[r²SCAN] hexagonal NbRhZn in P63/mmc, #194: absorption cross section per unit volume of a small sphere in water from 400 to 700 nm = 9.8 μm²/μm³, absorption cross section per unit volume of a small sphere in water from 700 to 1350 nm = 4.5 μm²/μm³
[r²SCAN] orthorhombic Sc6NiIr5 in Cmmm, #65: C11 = 273 GPa, C12 = 106 GPa, C13 = 125 GPa, C22 = 271 GPa, C23 = 123 GPa, C33 = 254 GPa
[r²SCAN] tetragonal SrMgPdSn2 in P4/nmm, #129: Sr 4d partial density of states at the Fermi level per eV per Sr atom = 0.30, Pd 4d partial density of states at the Fermi level per eV per Pd atom = 0.26, Sn 5s partial density of states at the Fermi level per eV per Sn atom = 0.067, Sn 5p partial density of states at the Fermi level per eV per Sn atom = 0.55
[r²SCAN] Sc5Al2Bi2 in Cmce: Sc 3d partial density of states at the Fermi level per eV per Sc atom = 0.82, Al 3p partial density of states at the Fermi level per eV per Al atom = 0.25, Bi 6s partial density of states at the Fermi level per eV per Bi atom = 0.003, Bi 6p partial density of states at the Fermi level per eV per Bi atom = 0.056